Crystal & Space group & System & Functional & Remark & Specific surface energy [J m⁻²] \\
\hline
monoclinic CoRuP2 & No. 11 & (10-1) surface, spin-paired calculation & r²SCAN & - & 1.47 \\
orthorhombic TlPO2F2 & No. 63 & (010) surface & r²SCAN+rVV10 & - & 0.17 \\
orthorhombic Na2Li2Cu6Mg2As4S13 & No. 23 & (101) surface & r²SCAN & may be polar & 0.42 \\
monoclinic TaMo5N9 & No. 8 & (012) surface & r²SCAN & - & 2.08 \\
In3AlAs4 & Amm2 & (124) surface & r²SCAN & - & 0.62 \\
Fe2Co3Pd5 & P4/mmm & (001) surface & r²SCAN & - & 1.73 \\
hexagonal ScNi4Si & No. 194 & (11-21) surface, spin-paired calculation & r²SCAN & - & 2.06 \\
X2 phase Y2SiO5 & - & (11-1) surface & r²SCAN & - & 1.28 \\
La2Tm3Ru2 & P-1 & (310) surface & r²SCAN & - & 0.96 \\
monoclinic Fe2GeAs & No. 14 & (001) surface & r²SCAN & - & 1.21 \\
monoclinic ScHf8TiN12 & No. 12 & (10-2) surface & LDA & - & 1.62 \\
rhombohedral RePt3 & No. 166 & (10-14) surface & r²SCAN+rVV10 & - & 2.33 \\
orthorhombic Tl5Cu4Sc10S20 & No. 63 & (310) surface & r²SCAN+rVV10 & perhaps lowered by a distortion & 0.74 \\
rhombohedral Zr4W3Re5 & No. 166 & (21-31) surface & r²SCAN & - & 3.15 \\
Cu3TaTe4 & P-43m & (110) surface & r²SCAN & - & 0.53 \\
tetragonal Y2Pd & No. 140 & (321) surface & r²SCAN & perhaps lowered by a distortion & 1.06 \\
Ta6Co8Be15 & Fm-3m & (210) surface, no spin & r²SCAN & - & 3.03 \\
Cs3Sc8Th3Se16 & P3m1 & (0001) surface & PBEsol & - & 0.28 \\
rhombohedral Ca3GeO & No. 166 & (11-20) surface & r²SCAN & - & 0.89 \\
hexagonal CaNi4B & No. 191 & (10-12) surface & PBEsol & - & 1.98 \\
monoclinic CsMoReO7 & No. 9 & (130) surface & r²SCAN+U+rVV10 & perhaps lowered by a distortion & 0.33 \\
hexagonal Cu4S3 & No. 176 & (0001) surface & r²SCAN & - & 0.37 \\
hexagonal Mg3ZrS4 & No. 194 & (10-10) surface & r²SCAN & - & 0.94 \\
orthorhombic TaRhPt & No. 62 & (101) surface & r²SCAN & - & 2.22 \\
CaCoAlO4 & Pnma & (100) surface, no spin & r²SCAN & - & 1.54 \\
cubic NaAu2 & No. 227 & (100) surface & r²SCAN & - & 0.76 \\
triclinic Ba8Sr7Pb(O2)16 & No. 1 & (110) surface & r²SCAN & - & 0.37 \\
Na2CaP2O7 & P-1 & (010) surface & r²SCAN & perhaps lowered by a distortion & 0.60 \\
triclinic La16TbIr15O48 & No. 2 & (100) surface & r²SCAN & may be polar & 1.55 \\
tetragonal GeAs2Se4 & No. 84 & (100) surface & r²SCAN+rVV10 & - & 0.26 \\
orthorhombic Hf3NiPt2 & No. 63 & (010) surface, spin-paired calculation & r²SCAN & - & 1.85 \\
CaPrGe3 & Cmcm & (150) surface & r²SCAN & - & 0.65 \\